Q: What does DFT (PBE) give for ordered Sn₀.₅Ge₀.₂₅Si₀.₂₅O₂ (space group P3m1, no. 156)?
A: The hole conductivity effective mass (directional harmonic mean) is 2.325 m0.